Computed values

Mg1 Ru3 Sb3 [Cm, no. 8] was studied in r²SCAN+rVV10, where its total magnetic moment per atom equals 0.00 μB/atom.